Computed values

1. wurtzite Al$_{0.75}$Sc$_{0.25}$N carrying Hf on the cation sublattice at 4.17% site occupancy and C on the anion sublattice at 4.17% site occupancy, stress-free, one quasi-random Al34Sc12Hf2C2N46 cell: DFT-HSE06 basal-plane static dielectric constant at fixed strain 9.18, low-frequency dielectric constant for E ∥ c, clamped cell 13.57
2. wurtzite Al$_{0.67}$Sc$_{0.33}$N carrying Ca on the cation sublattice at 2.08% site occupancy and O on the anion sublattice at 2.08% site occupancy, stress-free, one quasi-random Al31Sc16CaN47O cell: DFT-PBEsol basal-plane static dielectric constant at fixed strain 10.04, low-frequency dielectric constant for E ∥ c, clamped cell 14.39
3. Be-doped wurtzite ZnO with Be on 25% of cation sites, stress-free, one quasi-random Zn36Be12O48 cell: DFT-r2SCAN (remark: not checked against measurements) basal-plane static dielectric constant at fixed strain 8.67, low-frequency dielectric constant for E ∥ c, clamped cell 10.00
4. wurtzite-type GaN with strontium substituted on 12.5% and germanium on 12.5% of the cation sites, stress-free, one quasi-random Ga36Sr6Ge6N48 cell: DFT-r2SCAN (remark: not checked against measurements) basal-plane static dielectric constant at fixed strain 11.20, low-frequency dielectric constant for E ∥ c, clamped cell 11.96
5. wurtzite-type GaN with zinc substituted on 16.7% and hafnium on 16.7% of the cation sites, stress-free, one quasi-random Ga32Zn8Hf8N48 cell: r2SCAN+rVV10 (remark: not checked against measurements) basal-plane static dielectric constant at fixed strain 10.72, low-frequency dielectric constant for E ∥ c, clamped cell 13.39
6. wurtzite Al$_{0.75}$Sc$_{0.25}$N carrying Si on the cation sublattice at 8.33% site occupancy and C on the anion sublattice at 8.33% site occupancy, stress-free, one quasi-random Al32Sc12Si4C4N44 cell: r2SCAN+rVV10 basal-plane static dielectric constant at fixed strain 9.46, low-frequency dielectric constant for E ∥ c, clamped cell 12.90
7. wurtzite-type AlN with calcium substituted on 16.7% and titanium on 16.7% of the cation sites, (0001) film at 0% biaxial strain, one quasi-random Al32Ca8Ti8N48 cell: DFT-PBEsol (remark: not checked against measurements) basal-plane static dielectric constant at fixed strain 10.84, low-frequency dielectric constant for E ∥ c, clamped cell 13.55
8. Sc-doped wurtzite AlN with Sc on 41.7% of cation sites, (0001) film at +2% biaxial strain, one quasi-random Al28Sc20N48 cell: DFT-PBEsol (remark: not checked against measurements) basal-plane static dielectric constant at fixed strain 10.65, low-frequency dielectric constant for E ∥ c, clamped cell 20.60
9. Ca-doped wurtzite ZnO with Ca on 8.33% of cation sites, (0001) film at +1% biaxial strain, one quasi-random Zn44Ca4O48 cell: DFT (LDA) (remark: not checked against measurements) basal-plane static dielectric constant at fixed strain 9.17, low-frequency dielectric constant for E ∥ c, clamped cell 10.41
10. Sc-doped wurtzite GaN with Sc on 25% of cation sites, (0001) film at +3% biaxial strain, one quasi-random Ga36Sc12N48 cell: DFT-r2SCAN (remark: not checked against measurements) basal-plane static dielectric constant at fixed strain 11.35, low-frequency dielectric constant for E ∥ c, clamped cell 14.39
11. wurtzite AlN with Zn on 25% of the cation sites and Hf on 25% of the cation sites, stress-free, one quasi-random Al24Zn12Hf12N48 cell: DFT-PBEsol basal-plane static dielectric constant at fixed strain 10.98, low-frequency dielectric constant for E ∥ c, clamped cell 18.36
12. wurtzite-type GaN with magnesium substituted on 16.7% and hafnium on 16.7% of the cation sites, (0001) film at -2% biaxial strain, one quasi-random Ga32Mg8Hf8N48 cell: DFT (LDA) (remark: not checked against measurements) basal-plane static dielectric constant at fixed strain 10.17, low-frequency dielectric constant for E ∥ c, clamped cell 11.80
13. wurtzite Al0.67Sc0.33N with La on 8.33% of the cation sites, stress-free, one quasi-random Al28Sc16La4N48 cell: DFT-r2SCAN basal-plane static dielectric constant at fixed strain 11.30, low-frequency dielectric constant for E ∥ c, clamped cell 15.14
14. Lu-doped wurtzite Al$_{0.75}$Sc$_{0.25}$N with Lu on 2.08% of cation sites, stress-free, one quasi-random Al35Sc12LuN48 cell: DFT-PBEsol basal-plane static dielectric constant at fixed strain 9.69, low-frequency dielectric constant for E ∥ c, clamped cell 12.96
15. wurtzite AlN with Mg on 16.7% of the cation sites and Zr on 16.7% of the cation sites, (0001) film at -1% biaxial strain, one quasi-random Al32Mg8Zr8N48 cell: r2SCAN+rVV10 (remark: not checked against measurements) basal-plane static dielectric constant at fixed strain 9.37, low-frequency dielectric constant for E ∥ c, clamped cell 12.27
16. wurtzite-type AlN with calcium substituted on 16.7% and silicon on 16.7% of the cation sites, (0001) film at +2% biaxial strain, one quasi-random Al32Ca8Si8N48 cell: DFT-r2SCAN (remark: not checked against measurements) basal-plane static dielectric constant at fixed strain 9.79, low-frequency dielectric constant for E ∥ c, clamped cell 10.87
17. B-doped wurtzite Al$_{0.67}$Sc$_{0.33}$N with B on 8.33% of cation sites, stress-free, one quasi-random Al28Sc16B4N48 cell: r2SCAN+rVV10 basal-plane static dielectric constant at fixed strain 10.11, low-frequency dielectric constant for E ∥ c, clamped cell 16.86
18. zirconium-doped wurtzite AlN (18.8% of the cation sites) with 6.25% compensating cation vacancies, stress-free, one quasi-random Al36Zr9N48 cell: DFT (LDA) basal-plane static dielectric constant at fixed strain 10.01, low-frequency dielectric constant for E ∥ c, clamped cell 16.54
19. wurtzite-type GaN with lithium substituted on 12.5% and hafnium on 25% of the cation sites, stress-free, one quasi-random Ga30Hf12Li6N48 cell: DFT-PBEsol (remark: not checked against measurements) basal-plane static dielectric constant at fixed strain 11.24, low-frequency dielectric constant for E ∥ c, clamped cell 18.45
20. Y-doped wurtzite AlN with Y on 50% of cation sites, stress-free, one quasi-random Al24Y24N48 cell: DFT-r2SCAN basal-plane static dielectric constant at fixed strain 11.65, low-frequency dielectric constant for E ∥ c, clamped cell 16.35
21. Sb-doped wurtzite AlN with Sb on 16.7% of cation sites, stress-free, one quasi-random Al40Sb8N48 cell: r2SCAN+rVV10 basal-plane static dielectric constant at fixed strain 14.95, low-frequency dielectric constant for E ∥ c, clamped cell 18.22
22. Lu-doped wurtzite GaN with Lu on 16.7% of cation sites, (0001) film at +1% biaxial strain, one quasi-random Ga40Lu8N48 cell: DFT-r2SCAN (remark: not checked against measurements) basal-plane static dielectric constant at fixed strain 10.40, low-frequency dielectric constant for E ∥ c, clamped cell 12.12
23. B-doped wurtzite Al$_{0.67}$Sc$_{0.33}$N with B on 16.7% of cation sites, (0001) film at +1% biaxial strain, one quasi-random Al24Sc16B8N48 cell: r2SCAN+rVV10 (remark: not checked against measurements) basal-plane static dielectric constant at fixed strain 11.10, low-frequency dielectric constant for E ∥ c, clamped cell 17.23
24. Al-doped wurtzite Ga$_{0.75}$Sc$_{0.25}$N with Al on 25% of cation sites, stress-free, one quasi-random Ga24Sc12Al12N48 cell: DFT-HSE06 (remark: not checked against measurements) basal-plane static dielectric constant at fixed strain 9.65, low-frequency dielectric constant for E ∥ c, clamped cell 12.07
25. wurtzite-type ZnO with lithium substituted on 16.7% and boron on 16.7% of the cation sites, stress-free, one quasi-random Zn32Li8B8O48 cell: DFT-r2SCAN (remark: not checked against measurements) basal-plane static dielectric constant at fixed strain 9.22, low-frequency dielectric constant for E ∥ c, clamped cell 9.87
26. wurtzite AlN with Cr on 16.7% of the cation sites, stress-free, one quasi-random Al40Cr8N48 cell: r2SCAN+rVV10 (remark: the gap is narrow, which makes responses unsure) basal-plane static dielectric constant at fixed strain 11.63, low-frequency dielectric constant for E ∥ c, clamped cell 13.22
27. Sc-doped wurtzite AlN with Sc on 25% of cation sites, (0001) film at +2% biaxial strain, one quasi-random Al36Sc12N48 cell: DFT-PBEsol (remark: not checked against measurements) basal-plane static dielectric constant at fixed strain 9.89, low-frequency dielectric constant for E ∥ c, clamped cell 14.54
28. zirconium-doped wurtzite AlN (6.25% of the cation sites) with 2.08% compensating cation vacancies, (0001) film at -3% biaxial strain, one quasi-random Al44Zr3N48 cell: DFT-PBEsol (remark: not checked against measurements) basal-plane static dielectric constant at fixed strain 8.59, low-frequency dielectric constant for E ∥ c, clamped cell 11.62
29. wurtzite-type GaN with magnesium substituted on 6.25% and molybdenum on 2.08% of the cation sites, stress-free, one quasi-random Ga44Mg3MoN48 cell: DFT-PBEsol (remark: not checked against measurements) basal-plane static dielectric constant at fixed strain 10.79, low-frequency dielectric constant for E ∥ c, clamped cell 12.32
30. wurtzite-type GaN with zinc substituted on 8.33% and zirconium on 8.33% of the cation sites, (0001) film at -2% biaxial strain, one quasi-random Ga40Zn4Zr4N48 cell: DFT-r2SCAN (remark: not checked against measurements) basal-plane static dielectric constant at fixed strain 10.02, low-frequency dielectric constant for E ∥ c, clamped cell 12.23
31. wurtzite-type GaN with strontium substituted on 8.33% and titanium on 8.33% of the cation sites, stress-free, one quasi-random Ga40Sr4Ti4N48 cell: DFT-PBEsol (remark: not checked against measurements) basal-plane static dielectric constant at fixed strain 11.83, low-frequency dielectric constant for E ∥ c, clamped cell 14.12
32. La-doped wurtzite GaN with La on 8.33% of cation sites, (0001) film at +2% biaxial strain, one quasi-random Ga44La4N48 cell: r2SCAN+rVV10 (remark: not checked against measurements) basal-plane static dielectric constant at fixed strain 11.83, low-frequency dielectric constant for E ∥ c, clamped cell 12.69